First-principles data

According to r2SCAN, Al$_2$O$_3$ with a crystalline MoWN$_2$ metal gate, with 7 interfacial O atoms per nm² (remark: a learned potential made the glass; this method failed its lab check) has an effective work function of 5.650 eV. According to r2SCAN, ZrO$_2$ with a CuPt metal gate (remark: a learned potential made the glass) has a Φ$_m$ of the separated electrode of 4.841 eV and an unrelaxed W$_{ad}$ of 1.550 J/m^2. According to r2SCAN+rVV10 with HSE06 band edges, enargite-type Cu$_3$PSe$_4$(010) on hexagonal ZnS(10$\bar{1}$0) [4H polytype] has a ΔE$_v$ (Cu$_3$PSe$_4$ relative to ZnS) of 1.37 eV and a ΔE$_c$ (Cu$_3$PSe$_4$ relative to ZnS) of -1.00 eV. At the r2SCAN level, crystalline W3VC4 on amorphous ZrO2 with 2 O/nm² between them (remark: a learned potential made the glass; this method failed its lab check) shows an effective work function of 4.754 eV. At the r2SCAN+rVV10 with HSE06 band edges level, tetragonal Ba$_2$OTe(001) on trigonal La$_2$O$_3$(0001) shows a ΔE$_v$ (Ba$_2$OTe relative to La$_2$O$_3$) of 1.59 eV and a ΔE$_c$ (Ba$_2$OTe relative to La$_2$O$_3$) of -1.27 eV. At the r2SCAN level, H-terminated diamond(100) contacted by Rh shows an areal energy density of the interface of 2.59 J/m^2. At the r2SCAN+rVV10 level, rhombohedral Bi(0001)/L12 VRh$_3$(111) shows a work per unit area to separate the interface into two free surfaces of 1.71 J/m^2, a shortest film–substrate distance of 2.77 Å and a Φ(Bi) − Φ(VRh$_3$) of -0.90 eV. According to r2SCAN+rVV10 with HSE06 band edges, Mo(110) on BeO(10−10) (wurtzite structure) has an n-type barrier height of 5.09 eV. According to r2SCAN+rVV10 with HSE06 band edges, orthorhombic AlInN$_2$(110) [wurtzite (10-10)] on hexagonal TlInS$_2$(0001) has a ΔE$_v$ (AlInN$_2$ relative to TlInS$_2$) of -0.98 eV and a ΔE$_c$ (AlInN$_2$ relative to TlInS$_2$) of 0.75 eV. According to r2SCAN+rVV10, B2 SmRh(110)/cubic GeTe(110) (remark: this method failed a lab check: work of separation) has a work per unit area to separate the interface into two free surfaces of 1.97 J/m^2. According to r2SCAN with HSE06 band edges, Si(111) contacted by Gd$_5$Si$_3$, with P segregation (remark: this method failed its lab check; 4f levels left out) has an n-type barrier height of 0.28 eV and a p-type barrier height of 0.84 eV. According to r2SCAN+rVV10, Fm-3m Co2FeAl(110) on R3c BiFeO3(11-20) has a shortest film–substrate distance of 1.86 Å and an interface dipole barrier of 0.75 eV.